First-principles data

At the DFT (r2SCAN) level, LiInSb (space group F-43m, no. 216) shows a theoretical density of 5.79 g cm⁻³, an energy relative to competing phases of 144 meV per atom, a cohesive energy of 2.47 eV atom⁻¹ and an electronic DOS g(EF) of 0.27 per eV per atom. According to r2SCAN+rVV10, Ga2TeSe2 (space group Cc, no. 9) has a theoretical density of 5.33 g cm⁻³, an energy relative to competing phases of 30 meV per atom and a cohesive energy of 3.36 eV atom⁻¹. According to DFT (PBEsol), SrNi2GeSi (space group I4mm, no. 107) has a theoretical density of 6.08 g cm⁻³ and an electronic DOS g(EF) of 0.62 per eV per atom. Experimentally, LiZnN (antifluorite type, F-43m) has a density of 4.61 g/cm³. At the rev-vdW-DF2 level, LiZnN (space group P4_2/mmc, no. 131) shows a theoretical density of 4.81 g cm⁻³ and an electronic DOS g(EF) of 0.001 per eV per atom.